BaZn2AlGe (I4mm), (100) surface, 11.1 Å film / HSE (remark: doubtful: it includes the strain energy of another functional's geometry) / surface formation energy 0.79 J m-2
InGeTe$_2$ (R-3m, no. 166), (11-20)-oriented surface, 4.3 Å film / PET-OMat-S (machine-learned potential) / surface formation energy 0.15 J m-2
GeO2 (Pnma), (100) surface, 7.2 Å film / DFT-LDA (remark: doubtful: it includes the strain energy of another functional's geometry) / surface formation energy 1.15 J m-2
Zn$_3$Mg$_3$S$_5$Se (Cm, no. 8), (010)-oriented surface, 5.9 Å film / HSE12 (remark: doubtful: it includes the strain energy of another functional's geometry) / surface formation energy 0.57 J m-2
Sc$_6$Mg$_2$O (Fm-3m, no. 225), (111)-oriented surface, 15.6 Å film / r²SCAN / surface formation energy 1.26 J m-2
NiSbTe (P2$_1$3, no. 198), (001)-oriented surface, 6.3 Å film / SevenNet-0 (machine-learned potential) / surface formation energy 0.31 J m-2
AgCu2Sn4 (R-3m), (10-11) surface, 11.2 Å film / HSE (remark: doubtful: it includes the strain energy of another functional's geometry) / surface formation energy 0.60 J m-2
Ga$_2$BN$_2$P (Imm2, no. 44), (100)-oriented surface, 6.4 Å film / r²SCAN / surface formation energy 1.18 J m-2